Calculated properties

crystal, space group, system, theory, remark, result
isolated neutral Mn–Cd atom pair, -, "lowest electronic state found, classical scattering by the repulsive part of the potential, by centre-of-mass energy", scalar-relativistic Hartree-Fock, not checked against measurements, momentum transfer cross-section σmt at a collision energy of 100 eV 4.50 Å²; momentum transfer cross-section σmt at a collision energy of 300 eV 2.65 Å²; momentum transfer cross-section σmt at a collision energy of 1000 eV 1.41 Å²; momentum transfer cross-section σmt at a collision energy of 3000 eV 0.754 Å²
bare Cu(111), -, "reaction [C4H9S]* + Hf(NMe2)4 → NMe2* + [C4H9S]Hf(NMe2)3* (Hf(NMe2)4 = tetrakis(dimethylamido)hafnium) at a full inhibitor layer of diethyl sulfide (bound by Et2S → C4H9S* + ½ H2; 2.7 per nm²), less one molecule per cell,, 1.48 nm² cell", optB88-vdW//r2SCAN+rVV10, not checked against measurements, ETS − E(separated reactants) 0.58 eV; ΔE‡ (from the adsorbed state) 1.77 eV; E(adsorbed products) − E(separated reactants) 0.16 eV
(0001) plane of low quartz (α-SiO₂) with a silanol number of 9.7 OH/nm² (all geminal), -, "ordered monolayer of the aminosilane C22H49NSi (O-H* + R-SiMe2(NMe2) → O-SiMe2R* + HNMe2, R = octadecyl), 2.44 molecules per nm², 2 per cell", rev-vdW-DF2, not checked against measurements, reaction energy per molecule relative to the uncoated surface and gas-phase molecules (negative = favorable) -1.71 eV; grafting energy per unit area from the vapour onto the ungrafted surface (negative = favourable) -4.2 eV/nm²
1T-hafnium(IV) sulfide, -, "Zn_Hf, with the pure elements as reservoirs", r2SCAN+rVV10 with HSE06 band edges, not checked against measurements, formation energy ΔEf with the Fermi level at the center of the bandgap 5.05 eV; most stable charge state with the Fermi level at midgap -2 e
appearance of H⁺ from gaseous MoH₂Cl₃ under electron impact (co-products: MoHCl₃ + 2 e⁻), -, -, PBE0-D3(BJ)//ωB97X-D3(BJ), not checked against measurements, thermodynamic threshold energy at 0 K 15.47 eV
BH₂N(C(CH₃)(NCH₃))(CH₃) on a (101̄1)-oriented Ru surface, -, -, RPBE//rev-vdW-DF2, the same calculation in rev-vdW-DF2 missed its lab check, "binding energy to the surface (negative if bound) -1.63 eV; formation energy with BH₃(g), NH₃(g), CH₄(g) and H₂(g) as reference species 2.42 eV"
AlMe2Cl adsorbed on amorphous HfO2 with 6.7 F per nm², -, "coverage 0.84 per nm², intact", r2SCAN+rVV10, "one small patch, and a learned potential made the glass; the surface is metastable, as it has a lower form", shortest Cl_ads–Hf_surf bond distance 2.66 Å; shortest Al_ads–O_surf bond distance 1.88 Å; maximum change in Al–Cl bond length upon adsorption 0.172 Å; maximum change in Al–C bond length upon adsorption 0.034 Å
IGZO, "R3m, no. 160", Ir_Ga, HSE06 hybrid DFT, "spin-orbit coupling matters here, and is left out; less sure for a partly filled d or f shell; the host's gap may be too narrow", ε(2+/1+) − Ev 0.78 eV; Ec − ε(2+/1+) 2.26 eV; ε(1+/0) − Ev 1.80 eV; donor ionization energy (1+/0) 1.23 eV